DFT results

r²SCAN+rVV10 predicts that Li<sub>Sb</sub> in orthorhombic Sb<sub>2</sub>S<sub>3</sub> (4c Wyckoff site, 6 S neighbors, mean distance 2.84 Å) has a nearest-neighbour distance d<sub>NN</sub> of Li (neighbour: S), charge 0 of 2.45 Å, a Δr(Li) from the lattice site, q = 0 of 0.38 Å, a nearest-neighbour distance d<sub>NN</sub> of Li (neighbour: S), charge -2 of 2.47 Å and a Δr(Li) from the lattice site, q = -2 of 0.54 Å.